(111) cleavage through a layer of substitutional B on Si sites in cobalt disilicide in Fm-3m, No. 225 (fluorite-type, 2.05 B/nm² (1 per 4 in-plane primitive cells), charge-neutral cell, cleaved between planes 1.53 Å apart, Si-terminated on both sides, B in the bulk before cleavage) was studied in r2SCAN, where its Bader charge on B equals -0.31 e, its nearest B–Co separation equals 2.013 angstrom and its length increase ΔL perpendicular to the sheet equals -0.14 angstrom. Within r2SCAN, an B atom occupying an W site in amorphous Ru₄₆W₂₈N₂₆ (sample mean, one value per site) (remark: a learned potential made the glass) is found to have a Bader charge of B of 1.43 e, a Bader atomic volume of B of 4.6 Å^3, a magnetic moment of B of 0 μ_B and a shortest B–X distance (X = any atom) of 1.46 angstrom.